Calculated properties

## La1 Mn1 P1 S1 (P4/nmm)
MACE-MPA-0 (machine-learned potential) results
remark: doubtful: it relaxed to a cell whose proportions differ from the given one's by over 8%; without LO-TO splitting
ω_max(Γ): 331 cm⁻¹

## tungsten diselenide (WSe2), 2D sheet
PBE results
remark: without LO-TO splitting
ω_max(Γ): 300 cm⁻¹

## Ag5 Cl2 P1 S4 (Amm2)
PBE results
remark: without LO-TO splitting
ω_max(Γ): 484 cm⁻¹

## Sc2Ge2Se5 (P-3m1)
rVV10 results
remark: without LO-TO splitting
ω_max(Γ): 264 cm⁻¹

## barium strontium titanium oxide Ba2SrTi3O9 (Cmmm)
rigid-ion Morse (force field) results
remark: without LO-TO splitting
ω_max(Γ): 694 cm⁻¹

## zirconium hafnium nitride Zr4HfN5 (R-3m)
SevenNet-l3i5 (machine-learned potential) results
remark: without LO-TO splitting
ω_max(Γ): 480 cm⁻¹

## Ru3Co2Ni intermetallic (P-3m1)
PET-OMat-S (machine-learned potential) results
remark: without LO-TO splitting
ω_max(Γ): 254 cm⁻¹

## tin silicide SnSi3 (R3m), uniaxial [0001] strain of +3%
PBEsol results
remark: without LO-TO splitting
ω_max(Γ): 441 cm⁻¹